Computed values

B11 TiAu (P4/nmm), ε_biax = +1% in the (001) plane | PBEsol+DMFT | maximum long-time d-shell magnetic moment in the paramagnetic phase: 0.120 μ_B | maximum short-time (τ = 0) d-shell moment: 1.663 μ_B | mass enhancement m*/m: 1.161
cubic TiC, uniaxial [110] strain of -0.5% | PBEsol+DMFT | maximum long-time d-shell magnetic moment in the paramagnetic phase: 0.000 μ_B | maximum short-time (τ = 0) d-shell moment: 1.484 μ_B | mass enhancement m*/m: 1.038
Co6Ga2Al (C2/m) | PBEsol+DMFT | maximum long-time d-shell magnetic moment in the paramagnetic phase: 0.752 μ_B | maximum short-time (τ = 0) d-shell moment: 1.552 μ_B | mass enhancement m*/m: 2.320
VNi (P4/mmm), uniaxial [001] strain of -0.5% | PBEsol+DMFT | maximum long-time d-shell magnetic moment in the paramagnetic phase: 0.242 μ_B | maximum short-time (τ = 0) d-shell moment: 1.909 μ_B | mass enhancement m*/m: 1.393
Ba3NiO4 (R-3c) | PBEsol+DMFT | maximum long-time d-shell magnetic moment in the paramagnetic phase: 1.878 μ_B | maximum short-time (τ = 0) d-shell moment: 1.923 μ_B
MgTaRuAu (F-43m), constrained to the MgTaRuIr lattice | PBEsol+DMFT | maximum long-time d-shell magnetic moment in the paramagnetic phase: 0.169 μ_B | maximum short-time (τ = 0) d-shell moment: 1.426 μ_B | mass enhancement m*/m: 1.092
MgVO2 (C2/m) | PBEsol+DMFT | maximum long-time d-shell magnetic moment in the paramagnetic phase: 2.859 μ_B | maximum short-time (τ = 0) d-shell moment: 2.946 μ_B
Ag5RhPt2 (P3m1), constrained to the Fe5RhPt2 lattice | PBEsol+DMFT | maximum long-time d-shell magnetic moment in the paramagnetic phase: 0.274 μ_B | maximum short-time (τ = 0) d-shell moment: 1.265 μ_B | mass enhancement m*/m: 1.200
TiCoIrCu (P4_222), constrained to the TiCoIrAl lattice | PBEsol+DMFT | maximum long-time d-shell magnetic moment in the paramagnetic phase: 0.586 μ_B | maximum short-time (τ = 0) d-shell moment: 1.578 μ_B | mass enhancement m*/m: 1.655
Co2Ni3 (Immm) | PBEsol+DMFT | maximum long-time d-shell magnetic moment in the paramagnetic phase: 1.095 μ_B | maximum short-time (τ = 0) d-shell moment: 1.693 μ_B | mass enhancement m*/m: 2.504
HfZrCr4 (P-3m1) | PBEsol+DMFT | maximum long-time d-shell magnetic moment in the paramagnetic phase: 0.260 μ_B | maximum short-time (τ = 0) d-shell moment: 2.077 μ_B | mass enhancement m*/m: 1.294
Fe7Ga (I4/mmm) | PBEsol+DMFT | maximum long-time d-shell magnetic moment in the paramagnetic phase: 2.271 μ_B | maximum short-time (τ = 0) d-shell moment: 2.577 μ_B
Co2NiGe (P4/mmm) | PBEsol+DMFT | maximum long-time d-shell magnetic moment in the paramagnetic phase: 0.776 μ_B | maximum short-time (τ = 0) d-shell moment: 1.567 μ_B | mass enhancement m*/m: 2.193
CaCo3SiGe3O12 (R-3) | PBEsol+DMFT | maximum long-time d-shell magnetic moment in the paramagnetic phase: 2.895 μ_B | maximum short-time (τ = 0) d-shell moment: 2.916 μ_B
KNiO6I (P312) | PBEsol+DMFT | maximum long-time d-shell magnetic moment in the paramagnetic phase: 0.054 μ_B | maximum short-time (τ = 0) d-shell moment: 1.176 μ_B
Ti6Ga2C (Fm-3m) | PBEsol+DMFT | maximum long-time d-shell magnetic moment in the paramagnetic phase: 0.268 μ_B | maximum short-time (τ = 0) d-shell moment: 1.631 μ_B | mass enhancement m*/m: 1.239